Q: What does transition-state theory with Eckart tunneling on ωB97M-V//ωB97X-D3(BJ) give for the gas-phase ligand exchange MoCp(CO)2(NO) + AlCl3 → MoCl(CO)2(NO) + AlCpCl2 (remark: not checked against measurements; in ωB97M-V at 300 °C it's limited by the products' separation, so only an upper bound)?
A: The log10 of the rate constant in cm³ molecule⁻¹ s⁻¹ (100 °C, high-pressure limit) is -29.9, the log10 of the rate constant in cm³ molecule⁻¹ s⁻¹ (200 °C, high-pressure limit) is -25.3, the log10 of the rate constant in cm³ molecule⁻¹ s⁻¹ (300 °C, high-pressure limit) is -22.3 and the log10 of the rate constant in cm³ molecule⁻¹ s⁻¹ (400 °C, high-pressure limit) is -20.1.

Q: What does LC-ωPBE-D3(BJ)/SMD//B3LYP-D4 give for the aqueous cleavage of the Si-Si bond of SiH3-SiH3 (a cluster model of silicon) by F⁻ with NH4⁺ (3 further explicit waters, etchant at 1 mol/L, its parts already together, associative path) (remark: this method missed its lab check; rough, as its top isn't a saddle)?
A: The Gibbs energy barrier at 25 °C (largest rise from the reactants or any minimum reached first) is 113.8 kJ/mol and the log10 of the Eyring rate per bond in s⁻¹ (25 °C, 1 mol/L of preassociated etchant) is -7.1.

Q: What does RPBE on rescaled rev-vdW-DF2 geometries give for outward diffusion of F at the Si-terminated CoSi2(111) surface (the most weakly bound atom of an adsorbed layer of 4.0 F atoms/nm² (2 per cell), with the others left on the surface, from its most stable site 2.58 to 5.16 Å deep to that up to 2.58 Å deep) (remark: not checked against measurements; the thin clean slab is slightly more stable with its upper planes slid; a whole plane shifted sideways, so it may depend on the slab's size; the saddle leads to a state with a displaced host atom)?
A: The overall barrier (without zero-point energy) is 0.27 eV.

Q: What does PBEsol on r2SCAN+rVV10 geometries give for an unsupported (110) nanosheet comprising 8 cationic layers of m-HfO2 (P21/c) (HCl coverage of 3 per 38 Å² on each side) (remark: not checked against measurements)?
A: The surface energy (mean of both faces, relative to the crystal and free HCl at 0 K) is -0.24 J/m², the energy relative to the bulk monoclinic (P21/c) phase and free HCl at 0 K is -70.1 meV per cation and the energy change from the bare film (per HCl taken up, negative if favorable) is -1.392 eV.

Q: What does r2SCAN ΔSCF on r2SCAN+rVV10 geometries give for an O atom (in H3OSi; bonded to H and Si; accepting an H bond from O, donating an H bond to O) of the adsorbed product of the step O-SiH3* + H2O → O-SiH2(OH)* + H2 (earlier: SiH3(NiPr2) binds at O-H and loses NiPr2 as HNiPr2) on OH-terminated amorphous InGaZnO4 (6.9 OH nm⁻²) (θ = 0.86 nm⁻²) (remark: its lab check passed, but had no case like this; one small patch, and a learned potential made the glass; the surface is metastable, as it has a lower form; the product may have lower forms)?
A: The core-level O 1s binding energy (from the vacuum level of the adsorbate-free surface, calibrated to one measured line) is 536.54 eV, the core-level O 1s binding-energy shift (relative to the substrate's own line) is 1.99 eV, the initial-state part of the O 1s shift (relative to the substrate's own line) is 0.17 eV and the final-state (screening) part of the O 1s shift (relative to the substrate's own line) is 1.82 eV.

Task: estimate the r2SCAN+rVV10 result for the added Mo atom (originally bonded to 4 Mo) carrying 2 hfac on adatom on Mo(110) (surface unit cell of 1.75 nm²) (remark: a state may be metastable).
Answer: Bader charge of the Mo atom 1.29 e, total Bader charge of the ligands -4.40 e, outward displacement of the Mo atom 0.22 Å, length of the Mo atom's shortest bond to the surface 2.57 Å and number of the Mo atom's remaining bonds to the surface 2

Task: estimate the PBEsol + dilute-defect thermodynamics result for an Ir-on-Al antisite defect (Ir_{Al}) in IrAl [Pm-3m] (remark: not checked against measurements; defects are too plentiful for the dilute model).
Answer: effective formation energy at low temperature (stoichiometric crystal) 2.60 eV

Q: What does scalar-relativistic CCSD(T) give for a pair of neutral F and Te atoms in vacuum (lowest electronic state found, classical scattering, repulsive part of the potential, vs. center-of-mass energy) (remark: not checked against measurements)?
A: The momentum-transfer cross section (at 100 eV) is 3.25 Å², the momentum-transfer cross section (at 300 eV) is 1.99 Å², the momentum-transfer cross section (at 1000 eV) is 0.969 Å² and the momentum-transfer cross section (at 3000 eV) is 0.451 Å².